Relaxed structures from a DFT study of interstitial Li at the threading edge (a-type) dislocation in GaN (P63mc)

They can include metastable forms and reference structures, such as a clean host or a free molecule. Learned potentials proposed many of the starting structures, and made any amorphous part.

The defect in the dipole's cell (Ga340LiN340, charge -1), relaxed in r2SCAN:
681
Lattice="27.1075 0 -0.0001 1.6682 27.6389 -0.0003 0 0 10.3674" pbc="T T T"
Ga 19.442 0.152 0.004
Ga 16.057 0.316 0.007
Ga 12.653 0.536 0.005
Ga 9.267 0.702 0
Ga 17.817 2.935 0.001
Ga 14.462 3.093 0.001
Ga 18.039 8.439 0.001
Ga 14.956 8.576 0.001
Ga 19.644 11.193 0.001
Ga 16.612 11.33 0.003
Ga 13.62 11.529 -0.001
Ga 18.181 14.085 0.005
Ga 15.195 14.288 0.004
Ga 12.216 14.507 0
Ga 19.744 16.834 0.004
Ga 16.771 17.047 0.01
Ga 13.771 17.242 0.006
Ga 10.725 17.371 0
Ga 18.422 19.793 0.01
Ga 15.403 19.977 0.012
Ga 12.32 20.107 0.005
Ga 17.287 22.639 0.008
Ga 14.056 22.802 0.007
Ga 10.836 22.896 0
Ga 22.786 24.97 0
Ga 19.322 25.136 0.01
Ga 15.899 25.413 0.009
Ga 12.552 25.576 0.003
N 21.159 8.381 1.948
N 24.292 8.406 1.943
N 27.406 8.524 1.939
N 14.948 8.592 1.949
N 3.338 8.741 1.932
N 11.935 8.806 1.936
N 6.164 9.15 1.887
N 9.12 9.193 1.884
N 19.645 11.199 1.943
N 22.706 11.165 1.936
N 16.618 11.348 1.946
N 25.761 11.252 1.93
N 1.659 11.459 1.928
N 13.627 11.552 1.942
N 4.591 11.776 1.916
N 10.694 11.828 1.922
N 7.638 11.923 1.914
N 21.184 13.94 1.932
N 24.217 13.968 1.916
N 18.188 14.1 1.944
N 27.211 14.177 1.918
N 15.207 14.313 1.946
N 3.064 14.46 1.92
N 12.231 14.529 1.937
N 6.103 14.625 1.924
N 9.184 14.646 1.93
N 22.696 16.642 1.89
N 19.745 16.829 1.94
N 25.685 16.862 1.897
N 1.53 17.172 1.911
N 4.566 17.344 1.923
N 13.78 17.263 1.947
N 7.646 17.413 1.933
N 10.732 17.384 1.941
N 24.12 19.485 1.864
N 27.037 19.889 1.884
N 2.975 20.055 1.915
N 12.324 20.115 1.95
N 6.078 20.151 1.931
N 9.205 20.171 1.942
N 25.151 22.557 1.871
N 28.31 22.708 1.91
N 4.4 22.835 1.932
N 7.62 22.902 1.945
N 26.308 25.262 1.945
N 2.593 25.431 1.941
N 5.937 25.573 1.95
N 19.442 0.139 1.975
N 22.791 0.152 1.962
N 16.049 0.3 1.972
N 26.218 0.335 1.954
N 2.517 0.515 1.955
N 12.652 0.508 1.97
N 5.91 0.681 1.964
N 9.267 0.683 1.97
N 17.816 2.918 1.966
N 21.123 2.868 1.961
N 24.443 2.913 1.958
N 0.719 3.064 1.956
N 14.458 3.071 1.966
N 4.136 3.258 1.962
N 11.052 3.278 1.969
N 7.597 3.459 1.979
N 19.515 5.625 1.958
N 22.764 5.613 1.955
N 16.255 5.714 1.961
N 26.038 5.683 1.954
N 2.262 5.841 1.957
N 12.944 5.883 1.964
N 5.681 6.112 1.97
N 9.531 6.161 1.972
N 18.035 8.446 1.95
N 16.778 17.073 1.953
N 21.344 19.57 2.026
N 18.428 19.811 1.957
N 15.404 19.991 1.955
N 17.308 22.632 1.975
N 14.065 22.795 1.964
N 10.84 22.889 1.955
N 22.784 24.974 1.979
N 19.299 25.161 1.981
N 15.894 25.388 1.973
N 9.245 25.622 1.958
N 12.551 25.557 1.965
N 20.648 22.382 2.103
Ga 22.751 18.422 2.529
Ga 25.658 18.697 2.521
Ga 26.758 21.731 2.509
Ga 24.645 24.245 2.548
Ga 19.463 1.995 2.593
Ga 22.786 2.003 2.587
Ga 16.105 2.142 2.595
Ga 26.166 2.161 2.586
Ga 2.464 2.346 2.589
Ga 12.714 2.346 2.598
Ga 5.894 2.534 2.595
Ga 9.296 2.54 2.598
Ga 21.136 4.711 2.59
Ga 17.866 4.763 2.593
Ga 24.414 4.754 2.587
Ga 0.631 4.893 2.587
Ga 14.559 4.908 2.593
Ga 4.024 5.087 2.594
Ga 11.174 5.115 2.597
Ga 7.587 5.319 2.633
Ga 19.578 7.467 2.593
Ga 22.734 7.454 2.59
Ga 25.889 7.521 2.588
Ga 16.441 7.554 2.595
Ga 1.904 7.662 2.589
Ga 13.348 7.706 2.595
Ga 4.934 7.872 2.591
Ga 10.345 7.915 2.592
Ga 21.168 10.217 2.591
Ga 24.259 10.242 2.586
Ga 18.09 10.284 2.596
Ga 15.055 10.436 2.595
Ga 27.326 10.362 2.583
Ga 3.229 10.579 2.582
Ga 12.063 10.645 2.589
Ga 6.147 10.943 2.584
Ga 9.145 10.976 2.585
Ga 19.649 13.026 2.594
Ga 22.711 12.991 2.583
Ga 25.767 13.082 2.575
Ga 16.638 13.189 2.595
Ga 1.662 13.298 2.575
Ga 13.652 13.396 2.592
Ga 4.623 13.589 2.58
Ga 10.679 13.637 2.59
Ga 7.647 13.72 2.585
Ga 21.185 15.75 2.589
Ga 24.243 15.784 2.557
Ga 18.195 15.934 2.593
Ga 27.236 16.01 2.563
Ga 15.222 16.157 2.598
Ga 3.088 16.29 2.571
Ga 6.119 16.443 2.581
Ga 12.225 16.355 2.594
Ga 9.181 16.463 2.588
Ga 19.802 18.644 2.587
Ga 16.86 18.916 2.605
Ga 1.487 19.013 2.552
Ga 13.83 19.097 2.598
Ga 4.543 19.172 2.572
Ga 7.643 19.24 2.583
Ga 10.75 19.212 2.591
Ga 18.85 21.608 2.589
Ga 15.634 21.814 2.595
Ga 2.823 21.88 2.561
Ga 12.426 21.945 2.593
Ga 6.021 21.981 2.575
Ga 9.224 22.003 2.585
Ga 20.968 24.219 2.602
Ga 17.532 24.449 2.603
Ga 28.046 24.516 2.552
Ga 14.181 24.625 2.596
Ga 4.294 24.662 2.57
Ga 7.599 24.736 2.582
Ga 10.882 24.724 2.59
Ga 22.79 26.86 2.585
Ga 19.376 27.008 2.589
Ga 26.215 27.066 2.581
Ga 15.973 27.221 2.598
Ga 2.519 27.253 2.579
Ga 5.91 27.41 2.583
Ga 12.593 27.399 2.594
Ga 9.255 27.466 2.589
Ga 7.653 8.439 2.714
Li 24.351 21.113 2.68
Ga 21.914 21.174 2.883
N 23.269 21.3 4.319
N 26.165 2.187 4.548
N 21.138 4.727 4.549
N 24.414 4.772 4.546
N 0.627 4.915 4.546
N 16.449 7.549 4.541
N 19.58 7.465 4.541
N 22.733 7.454 4.538
N 25.884 7.52 4.533
N 1.889 7.654 4.527
N 13.369 7.692 4.534
N 4.904 7.849 4.519
N 10.384 7.887 4.52
N 7.659 8.147 4.508
N 21.167 10.205 4.534
N 24.264 10.23 4.528
N 18.083 10.267 4.538
N 27.335 10.345 4.524
N 15.047 10.413 4.537
N 3.24 10.561 4.521
N 12.055 10.623 4.529
N 6.165 10.899 4.502
N 9.133 10.936 4.501
N 19.635 13.002 4.532
N 22.713 12.972 4.522
N 25.782 13.061 4.514
N 16.615 13.157 4.536
N 1.677 13.282 4.516
N 13.634 13.37 4.535
N 4.641 13.564 4.512
N 10.664 13.612 4.522
N 7.649 13.698 4.513
N 21.168 15.718 4.524
N 24.252 15.756 4.493
N 18.156 15.888 4.531
N 27.232 16.006 4.502
N 15.201 16.13 4.54
N 3.098 16.27 4.51
N 12.209 16.335 4.534
N 6.123 16.428 4.518
N 9.175 16.448 4.526
N 22.68 18.37 4.458
N 19.724 18.575 4.513
N 25.598 18.715 4.466
N 16.844 18.891 4.549
N 1.468 18.995 4.498
N 13.82 19.08 4.544
N 4.535 19.164 4.517
N 7.639 19.233 4.529
N 10.744 19.202 4.537
N 26.597 21.687 4.486
N 2.77 21.881 4.519
N 6.005 21.985 4.532
N 9.219 22.006 4.541
N 24.574 24.321 4.526
N 28.026 24.527 4.522
N 4.287 24.679 4.534
N 7.597 24.751 4.544
N 26.205 27.087 4.549
N 2.516 27.28 4.543
N 5.911 27.435 4.549
N 19.459 2.027 4.558
N 22.79 2.03 4.553
N 16.101 2.177 4.558
N 2.464 2.378 4.552
N 12.711 2.378 4.562
N 5.896 2.557 4.564
N 9.294 2.562 4.567
N 17.867 4.781 4.552
N 14.564 4.929 4.553
N 4.021 5.115 4.556
N 11.179 5.139 4.56
N 7.592 5.329 4.591
N 18.865 21.593 4.558
N 15.635 21.811 4.557
N 12.425 21.946 4.55
N 20.962 24.253 4.581
N 17.534 24.471 4.574
N 14.18 24.643 4.56
N 10.881 24.738 4.552
N 22.776 26.904 4.564
N 19.369 27.059 4.561
N 15.969 27.254 4.564
N 12.59 27.423 4.56
N 9.255 27.487 4.555
Ga 24.779 22.462 5.046
Ga 25.657 16.899 5.141
Ga 23.985 19.593 5.057
Ga 26.965 19.869 5.13
Ga 28.176 22.688 5.134
Ga 19.44 0.174 5.188
Ga 22.793 0.175 5.179
Ga 16.043 0.341 5.194
Ga 26.205 0.348 5.175
Ga 2.509 0.539 5.175
Ga 12.65 0.537 5.189
Ga 5.907 0.699 5.179
Ga 9.267 0.701 5.184
Ga 17.815 2.942 5.185
Ga 21.126 2.885 5.181
Ga 24.445 2.934 5.177
Ga 0.713 3.088 5.177
Ga 14.458 3.1 5.185
Ga 4.133 3.288 5.178
Ga 11.052 3.309 5.183
Ga 7.596 3.467 5.182
Ga 19.519 5.633 5.181
Ga 22.765 5.623 5.178
Ga 16.26 5.723 5.18
Ga 26.034 5.695 5.174
Ga 2.253 5.854 5.17
Ga 12.951 5.893 5.174
Ga 5.68 6.136 5.168
Ga 9.526 6.191 5.168
Ga 18.038 8.437 5.185
Ga 21.16 8.377 5.182
Ga 24.292 8.402 5.178
Ga 27.402 8.516 5.177
Ga 14.954 8.575 5.185
Ga 3.33 8.725 5.176
Ga 11.945 8.784 5.181
Ga 6.198 9.095 5.158
Ga 9.094 9.138 5.156
Ga 19.641 11.184 5.187
Ga 22.71 11.155 5.18
Ga 25.769 11.243 5.175
Ga 16.608 11.325 5.187
Ga 1.667 11.448 5.171
Ga 13.619 11.529 5.183
Ga 4.611 11.751 5.169
Ga 10.677 11.8 5.176
Ga 7.639 11.9 5.17
Ga 21.182 13.919 5.186
Ga 24.228 13.959 5.171
Ga 18.169 14.066 5.191
Ga 27.216 14.178 5.163
Ga 15.192 14.288 5.187
Ga 3.078 14.444 5.166
Ga 12.214 14.508 5.184
Ga 6.109 14.612 5.172
Ga 9.177 14.631 5.178
Ga 22.713 16.62 5.188
Ga 19.705 16.755 5.205
Ga 16.763 17.047 5.195
Ga 1.525 17.162 5.155
Ga 13.768 17.243 5.191
Ga 4.563 17.334 5.168
Ga 7.642 17.405 5.176
Ga 10.723 17.372 5.184
Ga 18.426 19.776 5.229
Ga 2.937 20.046 5.157
Ga 15.404 19.974 5.201
Ga 6.062 20.148 5.171
Ga 12.321 20.107 5.19
Ga 9.199 20.168 5.181
Ga 17.295 22.636 5.214
Ga 4.357 22.838 5.162
Ga 14.068 22.8 5.193
Ga 7.606 22.908 5.174
Ga 10.838 22.895 5.183
Ga 22.773 25.027 5.197
Ga 19.277 25.24 5.226
Ga 26.261 25.236 5.16
Ga 2.566 25.439 5.163
Ga 15.894 25.414 5.198
Ga 5.927 25.587 5.172
Ga 9.242 25.636 5.18
Ga 12.551 25.574 5.187
Ga 21.268 19.189 5.348
Ga 20.379 22.564 5.344
N 24.079 19.562 6.987
N 24.948 22.478 7.009
N 22.786 0.143 7.148
N 26.207 0.317 7.137
N 2.512 0.51 7.138
N 5.908 0.68 7.147
N 17.815 2.921 7.15
N 21.125 2.867 7.145
N 24.442 2.91 7.142
N 0.715 3.058 7.14
N 4.134 3.256 7.146
N 19.516 5.625 7.142
N 22.765 5.613 7.139
N 16.255 5.716 7.145
N 26.038 5.682 7.138
N 2.26 5.84 7.141
N 12.943 5.885 7.148
N 18.036 8.447 7.135
N 21.16 8.382 7.132
N 24.292 8.407 7.127
N 27.405 8.526 7.124
N 14.947 8.591 7.133
N 3.336 8.743 7.116
N 11.934 8.806 7.12
N 6.162 9.15 7.071
N 9.119 9.193 7.068
N 19.646 11.202 7.128
N 22.706 11.169 7.12
N 16.616 11.345 7.13
N 25.759 11.258 7.115
N 1.656 11.464 7.111
N 13.626 11.551 7.125
N 4.589 11.777 7.1
N 10.693 11.827 7.106
N 7.636 11.923 7.098
N 21.186 13.95 7.116
N 24.213 13.983 7.104
N 18.183 14.094 7.129
N 27.202 14.19 7.101
N 15.204 14.309 7.129
N 3.061 14.463 7.104
N 12.229 14.528 7.121
N 6.1 14.626 7.108
N 9.182 14.646 7.113
N 22.701 16.691 7.105
N 19.721 16.819 7.13
N 25.659 16.892 7.073
N 16.769 17.066 7.135
N 1.52 17.175 7.094
N 4.559 17.345 7.107
N 13.774 17.261 7.131
N 7.642 17.413 7.116
N 10.727 17.384 7.124
N 21.274 19.531 7.115
N 18.398 19.807 7.148
N 27.007 19.88 7.068
N 15.389 19.99 7.14
N 2.957 20.054 7.097
N 12.316 20.115 7.133
N 6.069 20.151 7.115
N 9.199 20.171 7.125
N 28.24 22.692 7.084
N 4.378 22.831 7.114
N 14.053 22.795 7.144
N 7.611 22.901 7.128
N 10.833 22.889 7.137
N 26.277 25.212 7.124
N 2.58 25.419 7.123
N 5.931 25.57 7.133
N 9.242 25.622 7.142
N 12.547 25.558 7.149
N 19.437 0.145 7.157
N 16.042 0.314 7.158
N 12.649 0.51 7.153
N 9.265 0.684 7.153
N 14.455 3.076 7.151
N 11.05 3.279 7.153
N 7.596 3.459 7.163
N 5.679 6.111 7.154
N 9.53 6.161 7.156
N 20.46 22.456 7.157
N 17.278 22.625 7.154
N 22.769 24.972 7.169
N 19.277 25.201 7.184
N 15.886 25.392 7.156
Ga 27.217 16.026 7.745
Ga 25.627 18.713 7.715
Ga 1.473 19.012 7.741
Ga 26.706 21.694 7.71
Ga 2.793 21.879 7.737
Ga 28.038 24.503 7.745
Ga 19.463 1.998 7.778
Ga 22.786 1.997 7.772
Ga 16.102 2.149 7.782
Ga 26.162 2.15 7.77
Ga 2.461 2.343 7.772
Ga 12.712 2.348 7.782
Ga 5.893 2.533 7.778
Ga 9.295 2.54 7.781
Ga 21.137 4.711 7.775
Ga 17.866 4.765 7.777
Ga 24.414 4.752 7.771
Ga 0.629 4.889 7.771
Ga 14.558 4.911 7.778
Ga 4.022 5.086 7.777
Ga 11.174 5.115 7.78
Ga 7.586 5.319 7.817
Ga 19.579 7.467 7.778
Ga 22.734 7.455 7.774
Ga 25.888 7.521 7.772
Ga 16.441 7.555 7.779
Ga 1.903 7.662 7.772
Ga 13.347 7.706 7.779
Ga 4.933 7.873 7.774
Ga 10.344 7.915 7.775
Ga 21.169 10.219 7.776
Ga 24.258 10.244 7.771
Ga 18.091 10.286 7.78
Ga 15.054 10.435 7.78
Ga 27.324 10.365 7.768
Ga 3.226 10.581 7.765
Ga 12.062 10.645 7.773
Ga 6.146 10.944 7.767
Ga 9.144 10.977 7.769
Ga 19.65 13.032 7.78
Ga 22.709 12.997 7.77
Ga 25.762 13.09 7.761
Ga 16.634 13.185 7.782
Ga 1.654 13.305 7.758
Ga 13.65 13.394 7.776
Ga 4.619 13.59 7.764
Ga 10.677 13.636 7.774
Ga 7.645 13.721 7.769
Ga 21.182 15.768 7.776
Ga 24.233 15.801 7.76
Ga 18.184 15.928 7.791
Ga 15.216 16.154 7.782
Ga 3.081 16.292 7.756
Ga 6.114 16.444 7.765
Ga 12.22 16.354 7.778
Ga 9.177 16.463 7.772
Ga 22.675 18.506 7.778
Ga 19.787 18.663 7.824
Ga 16.843 18.91 7.793
Ga 13.82 19.096 7.784
Ga 4.533 19.174 7.756
Ga 7.637 19.24 7.766
Ga 10.744 19.212 7.775
Ga 23.812 21.211 7.849
Ga 18.861 21.604 7.808
Ga 15.622 21.814 7.785
Ga 12.419 21.945 7.776
Ga 6.009 21.981 7.757
Ga 9.217 22.003 7.768
Ga 20.952 24.149 7.83
Ga 24.605 24.264 7.751
Ga 17.528 24.442 7.786
Ga 14.178 24.625 7.78
Ga 4.288 24.658 7.755
Ga 7.596 24.735 7.765
Ga 10.879 24.724 7.773
Ga 22.774 26.857 7.779
Ga 19.37 27.021 7.795
Ga 26.205 27.042 7.762
Ga 2.514 27.245 7.762
Ga 15.971 27.223 7.783
Ga 5.907 27.408 7.767
Ga 12.592 27.399 7.778
Ga 9.253 27.466 7.773
Ga 7.652 8.439 7.898
N 25.646 18.686 9.639
N 19.46 2.014 9.744
N 22.788 2.023 9.737
N 16.107 2.163 9.745
N 26.166 2.191 9.73
N 2.465 2.381 9.734
N 12.713 2.377 9.746
N 5.897 2.559 9.747
N 21.137 4.723 9.733
N 17.868 4.776 9.736
N 24.413 4.771 9.73
N 0.627 4.917 9.729
N 14.566 4.925 9.738
N 4.021 5.116 9.739
N 11.18 5.139 9.744
N 16.451 7.548 9.725
N 19.581 7.465 9.725
N 22.733 7.455 9.722
N 25.882 7.521 9.717
N 1.888 7.655 9.711
N 13.371 7.691 9.718
N 4.904 7.849 9.703
N 10.385 7.886 9.703
N 7.66 8.147 9.692
N 21.168 10.208 9.718
N 24.261 10.233 9.712
N 18.086 10.271 9.722
N 27.331 10.349 9.708
N 15.05 10.414 9.721
N 3.24 10.56 9.704
N 12.056 10.623 9.713
N 6.165 10.898 9.685
N 9.134 10.935 9.685
N 19.642 13.013 9.717
N 22.711 12.981 9.707
N 25.772 13.073 9.699
N 16.624 13.165 9.722
N 1.678 13.277 9.698
N 13.636 13.369 9.719
N 4.642 13.562 9.696
N 10.665 13.611 9.706
N 7.65 13.697 9.697
N 21.176 15.744 9.701
N 24.231 15.794 9.687
N 18.181 15.91 9.727
N 27.241 15.994 9.682
N 15.205 16.128 9.725
N 3.104 16.266 9.694
N 12.211 16.333 9.718
N 6.126 16.426 9.702
N 9.177 16.447 9.709
N 22.647 18.513 9.689
N 19.79 18.636 9.748
N 16.834 18.882 9.734
N 1.495 18.987 9.681
N 13.816 19.078 9.729
N 4.547 19.161 9.7
N 7.643 19.231 9.712
N 10.744 19.201 9.721
N 23.723 21.302 9.66
N 26.746 21.699 9.659
N 15.602 21.815 9.746
N 2.819 21.883 9.693
N 12.415 21.947 9.734
N 6.021 21.985 9.712
N 9.221 22.005 9.724
N 24.621 24.321 9.709
N 28.049 24.538 9.709
N 14.177 24.646 9.745
N 4.296 24.683 9.718
N 10.881 24.74 9.736
N 7.6 24.753 9.727
N 26.214 27.095 9.724
N 2.521 27.288 9.724
N 15.97 27.254 9.748
N 5.913 27.439 9.732
N 12.591 27.425 9.744
N 9.256 27.489 9.739
N 9.294 2.563 9.751
N 7.593 5.33 9.774
N 18.763 21.611 9.76
N 20.988 24.11 9.804
N 17.524 24.475 9.755
N 22.776 26.877 9.752
N 19.383 27.013 9.762
Ga 6.198 9.095 10.342
Ga 9.094 9.138 10.34
Ga 27.218 14.173 10.347
Ga 3.079 14.442 10.35
Ga 22.684 16.728 10.339
Ga 25.672 16.89 10.332
Ga 1.53 17.157 10.337
Ga 26.997 19.871 10.309
Ga 2.955 20.048 10.339
Ga 28.254 22.699 10.323
Ga 4.383 22.841 10.345
Ga 2.579 25.45 10.349
Ga 22.793 0.163 10.359
Ga 26.209 0.354 10.358
Ga 2.513 0.544 10.359
Ga 5.909 0.701 10.363
Ga 21.125 2.88 10.364
Ga 24.444 2.932 10.36
Ga 0.714 3.09 10.36
Ga 4.134 3.29 10.361
Ga 11.053 3.309 10.366
Ga 7.597 3.468 10.366
Ga 19.519 5.632 10.365
Ga 22.764 5.622 10.362
Ga 16.262 5.722 10.364
Ga 26.033 5.695 10.358
Ga 2.252 5.855 10.354
Ga 12.953 5.891 10.358
Ga 5.681 6.136 10.351
Ga 9.527 6.191 10.352
Ga 21.16 8.379 10.365
Ga 24.291 8.405 10.362
Ga 27.4 8.518 10.36
Ga 3.33 8.725 10.36
Ga 11.946 8.783 10.364
Ga 22.709 11.164 10.363
Ga 25.765 11.25 10.357
Ga 1.667 11.446 10.354
Ga 4.611 11.75 10.352
Ga 10.678 11.8 10.359
Ga 7.639 11.899 10.354
Ga 21.187 13.947 10.366
Ga 24.217 13.986 10.352
Ga 6.11 14.611 10.355
Ga 9.178 14.631 10.361
Ga 4.566 17.333 10.35
Ga 7.644 17.404 10.359
Ga 24.082 19.577 10.362
Ga 21.3 19.764 10.351
Ga 6.069 20.148 10.354
Ga 9.201 20.168 10.364
Ga 20.685 22.135 10.35
Ga 25 22.48 10.357
Ga 7.613 22.91 10.358
Ga 26.278 25.25 10.353
Ga 5.932 25.592 10.356
Ga 9.244 25.638 10.364
